[PBE] cubic FeMnPt6 (Fm-3m): net magnetization = 1.09 μB per atom
[SevenNet-0 (machine-learned potential)] tetragonal BeO2Zn (I-42d): volume = 9.3 Å3/atom